Computed values

PET-OMat-S (machine-learned potential) predicts that cubic NbC (+1.5% biaxial strain in the (001) plane) has an energy relative to the unstrained cell of 9.772 meV/atom and a mean in-plane stress, positive in tension of 8.824 GPa. PET-OMAD-S (machine-learned potential) gives TaMoN2 [P-3m1] (+1.6% biaxial strain in the (10-10) plane, other dimensions held) an energy relative to the unstrained cell of 13.33 meV/atom and a mean in-plane stress, positive in tension of 12.66 GPa. GFN1-xTB (tight binding) predicts that SnSi5Ge6 [#8] (+2.4% uniaxial strain along [100]) has an energy relative to the unstrained cell of 4.568 meV/atom and a uniaxial stress, positive in tension of 2.532 GPa. MACE-MPA-0 (machine-learned potential) gives La3FeAl2O9 (lanthanum iron aluminum oxide) [#123] (-3% biaxial strain in the (001) plane, other dimensions held) an energy relative to the unstrained cell of 31.93 meV/atom and a mean in-plane stress, positive in tension of -16.27 GPa. PET-OMat-S (machine-learned potential) gives TaTi3Si4 (tantalum titanium silicide) [#47] (+3% uniaxial strain along [100]) an energy relative to the unstrained cell of 5.541 meV/atom and a uniaxial stress, positive in tension of 3.794 GPa. PET-MAD-S 1.6+D3(BJ) (machine-learned potential) predicts that Janus SnSSe (-1.5% biaxial strain in the (0001) plane) has an energy relative to the unstrained cell of 5.239 meV/atom and a mean in-plane stress, positive in tension of -2.352 GPa. PET-OMAD-S (machine-learned potential) gives the Cr-Ir compound Cr3Ir [#223] (+0.8% uniaxial strain along [110]) an energy relative to the unstrained cell of 0.527 meV/atom and a uniaxial stress, positive in tension of 1.759 GPa. SevenNet-l3i5 (machine-learned potential) predicts that CdZnTe2 [R3m] (+2.25% shear strain between [1-100] and [11-20]) has an energy relative to the unstrained cell of 0.890 meV/atom and a shear stress of 0.385 GPa. r²SCAN predicts that Zn2SnGeO6 [#146] (+3% biaxial strain in the (0001) plane) has an energy relative to the unstrained cell of 23.51 meV/atom and a mean in-plane stress, positive in tension of 11.81 GPa. MACE-MPA-0 (machine-learned potential) gives Zr3MoC4 [C2/m] (+3% uniaxial strain along [001]) an energy relative to the unstrained cell of 13.67 meV/atom and a uniaxial stress, positive in tension of 11.56 GPa. rev-vdW-DF2 predicts that Ge2SbAlSe5 [#156] (+1.6% biaxial strain in the (0001) plane, other dimensions held) has an energy relative to the unstrained cell of 4.529 meV/atom and a mean in-plane stress, positive in tension of 1.926 GPa. rigid-ion Morse (force field) gives rutile GeO2 (+0.8% biaxial strain in the (001) plane) an energy relative to the unstrained cell of 1.811 meV/atom and a mean in-plane stress, positive in tension of 3.797 GPa. EAM (force field) gives the Zr-Ti compound ZrTi5 [#187] (+2% uniaxial strain along [11-20]) an energy relative to the unstrained cell of 1.724 meV/atom and a uniaxial stress, positive in tension of 1.377 GPa. PET-MAD-S 1.6 (machine-learned potential) predicts that Sn2Ge3Si7 [Cm] (+3% uniaxial strain along [001], other dimensions held) has an energy relative to the unstrained cell of 9.729 meV/atom and a uniaxial stress, positive in tension of 4.370 GPa. PET-OMat-S (machine-learned potential) gives ZnBi2O6 (zinc bismuth oxide) [#136] (+3% biaxial strain in the (001) plane) an energy relative to the unstrained cell of 12.38 meV/atom and a mean in-plane stress, positive in tension of 4.732 GPa. PET-OMAD-S (machine-learned potential) predicts that In3AlN4 (indium aluminum nitride) [#8] (-0.75% biaxial strain in the (001) plane) has an energy relative to the unstrained cell of 1.123 meV/atom and a mean in-plane stress, positive in tension of -1.716 GPa. EAM (force field) predicts that the Fe-Co-Pt-Ni compound Fe4CoPtNi4 [#6] (+1.5% biaxial strain in the (001) plane) has an energy relative to the unstrained cell of 4.901 meV/atom and a mean in-plane stress, positive in tension of 4.388 GPa. CHGNet 0.3.0+D3(BJ) (machine-learned potential) predicts that GaAl2PAs2 [#156] (+0.75% biaxial strain in the (0001) plane) has an energy relative to the unstrained cell of 0.727 meV/atom and a mean in-plane stress, positive in tension of 0.427 GPa. SevenNet-l3i5 (machine-learned potential) gives RuCo2NiSi8 (ruthenium cobalt nickel silicide) [#10] (-1.2% biaxial strain in the (100) plane) an energy relative to the unstrained cell of 1.848 meV/atom and a mean in-plane stress, positive in tension of -1.777 GPa. rigid-ion Morse (force field) gives Ba2SnTiO6 (barium tin titanium oxide) [#225] (+2% biaxial strain in the (001) plane) an energy relative to the unstrained cell of 7.581 meV/atom and a mean in-plane stress, positive in tension of 4.383 GPa. GFN1-xTB (tight binding) gives Ga2AlP3 (gallium aluminum phosphide) [#9] (+1.5% uniaxial strain along [001]) an energy relative to the unstrained cell of 1.549 meV/atom and a uniaxial stress, positive in tension of 1.512 GPa. PBE gives SrLaGaO4 (strontium lanthanum gallium oxide) [#107] (-0.5% biaxial strain in the (100) plane) an energy relative to the unstrained cell of 0.559 meV/atom and a mean in-plane stress, positive in tension of -1.341 GPa. CHGNet 0.3.0 (machine-learned potential) gives Ti2IrNiSi2 (titanium iridium nickel silicide) [#31] (-3% biaxial strain in the (100) plane) an energy relative to the unstrained cell of 7.481 meV/atom and a mean in-plane stress, positive in tension of -3.196 GPa. r²SCAN+D3(BJ) gives 2H-PbI2 [P-3m1] (-2.25% biaxial strain in the (0001) plane) an energy relative to the unstrained cell of 4.037 meV/atom and a mean in-plane stress, positive in tension of -0.687 GPa.